crystal; symmetry; case; functional; remark; result
rubidium ferrite; Fd-3m; -; r²SCAN+U; -; "density 3.78 g/cm³; energy above competing phases 90 meV/atom"
K2Sr2Ta3O10; I4/mmm; (001) surface; r2SCAN meta-GGA; -; work function 1.71 eV
Ca2YMg4Ge4 (calcium yttrium magnesium germanide); Immm; -; r2SCAN meta-GGA; -; formation energy -0.59 eV/atom
(10-12)-oriented intermetallic BaAuBi surface; P6_3/mmc; -; r²SCAN+rVV10; -; work function 3.44 eV
LaCoSi2 (lanthanum cobalt silicide); Cmcm; (001)-oriented surface; r2SCAN meta-GGA; -; surface energy 1.31 J/m2
Pd9B; P-1; -; r2SCAN meta-GGA; -; formation energy -0.13 eV/atom
RuIr; Pmma; -; r2SCAN meta-GGA; -; "density 17.59 g/cm³; energy above competing phases -4 meV/atom; cohesive energy 6.76 eV/atom; states at Fermi level 0.87 per eV per atom"
2H-AuAlO2; P63/mmc; -; r2SCAN meta-GGA; -; theoretical least direct gap 2.15 eV
Li3CuO2 (lithium copper oxide); R32; -; r2SCAN meta-GGA; -; volume 9.9 Å³/atom
V2BN; Cmcm; -; r²SCAN+rVV10; -; volume 8.7 Å³/atom
intermetallic Sr2OsIr3; R-3m; -; r2SCAN meta-GGA; the magnetic order is undecided; magnetic moment 0.00 μB/atom
KRh2Pb2; I4/mmm; -; DFT (PBE); -; "density 8.03 g/cm³; cohesive energy 3.69 eV/atom; states at Fermi level 0.49 per eV per atom"